{"compound": "SrCa2YPd", "space_group": "P4/mmm", "method": "r2SCAN", "shortest Y–Pd distance [Å]": 2.74, "shortest Ca–Pd distance [Å]": 2.89, "shortest Sr–Ca distance [Å]": 3.99}
{"compound": "MgCoF5", "space_group": "C2/c", "method": "r²SCAN+U", "shortest Co–F distance [Å]": 1.83, "shortest Mg–F distance [Å]": 1.95}
{"compound": "TlPuV2O8", "space_group": "C2/m", "method": "r²SCAN+U", "shortest V–O distance [Å]": 1.61, "shortest Pu–O distance [Å]": 2.12, "shortest Tl–O distance [Å]": 2.92}
{"compound": "Sc4CNSe2", "space_group": "P2/m", "method": "r2SCAN", "shortest Sc–C distance [Å]": 2.32, "shortest Sc–N distance [Å]": 2.33, "shortest Sc–Se distance [Å]": 2.71}
{"compound": "BiAlS2", "space_group": "C2/c", "method": "r2SCAN", "shortest Al–S distance [Å]": 2.40, "shortest Bi–S distance [Å]": 2.80}
{"compound": "PrRhZn", "space_group": "Pnma", "method": "r2SCAN", "shortest Rh–Zn distance [Å]": 2.62, "shortest Pr–Rh distance [Å]": 2.87}
{"compound": "VPd2Pt", "space_group": "P21/m", "method": "r2SCAN", "shortest V–Pt distance [Å]": 2.50, "shortest V–Pd distance [Å]": 2.60, "minimum Pd–Pd interatomic distance [Å]": 2.67}
{"compound": "La3Pt4In7", "space_group": "C2/m", "method": "r2SCAN", "shortest Pt–In distance [Å]": 2.71, "shortest La–Pt distance [Å]": 3.17}
{"compound": "Na3CuTi3S8", "space_group": "R-3m", "method": "r2SCAN", "shortest Ti–S distance [Å]": 2.43, "shortest Cu–S distance [Å]": 2.48, "shortest Na–S distance [Å]": 2.79}
{"compound": "ZnAs2F8", "space_group": "C2/c", "method": "r²SCAN+rVV10", "shortest As–F distance [Å]": 1.76, "shortest Zn–F distance [Å]": 1.96}
{"compound": "KHgMnCl5", "space_group": "C2/c", "method": "r²SCAN+U+rVV10", "shortest Mn–Cl distance [Å]": 2.35, "shortest Hg–Cl distance [Å]": 2.51, "shortest K–Cl distance [Å]": 3.09}
{"compound": "MgGa2O4", "space_group": "Cm", "method": "r2SCAN", "shortest Ga–O distance [Å]": 1.85, "shortest Mg–O distance [Å]": 1.95}
{"compound": "SrAuZn2Sn", "space_group": "Imm2", "method": "r2SCAN", "shortest Au–Zn distance [Å]": 2.56, "shortest Zn–Sn distance [Å]": 2.69, "minimum Zn–Zn interatomic distance [Å]": 2.70, "shortest Sr–Au distance [Å]": 3.34}
{"compound": "MgAl2SnO6", "space_group": "R3", "method": "r2SCAN", "shortest Al–O distance [Å]": 1.86, "shortest Sn–O distance [Å]": 2.02, "shortest Mg–O distance [Å]": 2.03}
{"compound": "ScRhAl", "space_group": "Imma", "method": "r2SCAN", "shortest Rh–Al distance [Å]": 2.56, "shortest Sc–Rh distance [Å]": 2.87}
{"compound": "KAcPdO3", "space_group": "C2/m", "method": "r2SCAN", "shortest Pd–O distance [Å]": 2.03, "shortest Ac–O distance [Å]": 2.50, "shortest K–O distance [Å]": 2.81}
{"compound": "Mn3Ni4Ga", "space_group": "I4/mmm", "method": "r2SCAN", "shortest Mn–Ni distance [Å]": 2.51, "shortest Ni–Ga distance [Å]": 2.51}
{"compound": "Cu5F8", "space_group": "C2/m", "method": "r2SCAN", "shortest Cu–F distance [Å]": 1.93}
{"compound": "Mg5PdAu4", "space_group": "P4/mmm", "method": "r2SCAN", "shortest Mg–Pd distance [Å]": 2.75, "shortest Mg–Au distance [Å]": 2.82}
{"compound": "CsYCdSe3", "space_group": "Cmcm", "method": "r²SCAN+rVV10", "shortest Cd–Se distance [Å]": 2.59, "shortest Y–Se distance [Å]": 2.90, "shortest Cs–Se distance [Å]": 3.60}
{"compound": "C10H9ClCuN2O5", "space_group": "C2/m", "method": "r²SCAN+rVV10", "shortest H–O distance [Å]": 0.97, "shortest H–C distance [Å]": 1.08, "shortest N–C distance [Å]": 1.33, "shortest O–Cl distance [Å]": 1.45, "shortest Cu–O distance [Å]": 1.92}
{"compound": "Y3Pt2Ga9", "space_group": "Immm", "method": "r2SCAN", "minimum Ga–Ga interatomic distance [Å]": 2.50, "shortest Pt–Ga distance [Å]": 2.53, "shortest Y–Ga distance [Å]": 3.01}
{"compound": "Ag8Se", "space_group": "I4/mmm", "method": "r2SCAN", "minimum Ag–Ag interatomic distance [Å]": 2.84, "shortest Ag–Se distance [Å]": 2.94}
{"compound": "Ce2Hf2O7 pyrochlore", "method": "r²SCAN+U", "shortest Hf–O distance [Å]": 2.08, "shortest Ce–O distance [Å]": 2.32}
{"compound": "Sc2Pd9Ag", "space_group": "P4/mmm", "method": "r2SCAN", "shortest Sc–Pd distance [Å]": 2.78, "shortest Pd–Ag distance [Å]": 2.80, "minimum Pd–Pd interatomic distance [Å]": 2.80}
{"compound": "C6H10N4", "space_group": "P21/c", "method": "r²SCAN+rVV10", "shortest H–N distance [Å]": 1.02, "shortest C–H distance [Å]": 1.08, "minimum C–C interatomic distance [Å]": 1.39}
{"compound": "Ba3TeSe2", "space_group": "P-3m1", "method": "r²SCAN+rVV10", "shortest Ba–Se distance [Å]": 3.33, "shortest Ba–Te distance [Å]": 3.46}
{"compound": "K2TlPdF6", "space_group": "C2/m", "method": "r2SCAN", "shortest Pd–F distance [Å]": 1.97, "shortest Tl–F distance [Å]": 2.63, "shortest K–F distance [Å]": 2.65}
{"compound": "YZrRh2", "space_group": "P4/mmm", "method": "r2SCAN", "shortest Y–Rh distance [Å]": 2.90, "shortest Zr–Rh distance [Å]": 2.90}
{"compound": "NaLiCr2Se4", "space_group": "Imma", "method": "r2SCAN", "shortest Cr–Se distance [Å]": 2.55, "shortest Li–Se distance [Å]": 2.79, "shortest Na–Se distance [Å]": 2.84}
{"compound": "Ti4Zn3Al", "space_group": "Pmmm", "method": "r2SCAN", "minimum Ti–Ti interatomic distance [Å]": 2.78, "shortest Ti–Zn distance [Å]": 2.79, "shortest Zn–Al distance [Å]": 2.80}
{"compound": "Ba2LaZnSe5", "space_group": "Cmc21", "method": "r²SCAN+rVV10", "shortest Zn–Se distance [Å]": 2.45, "shortest La–Se distance [Å]": 2.87, "shortest Ba–Se distance [Å]": 3.25}